PBE+U gives Ca3FeO4F [I4/mcm] a formation energy of -2.97 eV/atom. rSCAN predicts that AuIn2 [R3m] (remark: doubtful: it includes the strain energy of another functional's geometry) has a formation energy of -0.10 eV/atom. In experiments on AuIn2 (Fm-3m), the formation enthalpy is -18 kcal/mol (298.15 K).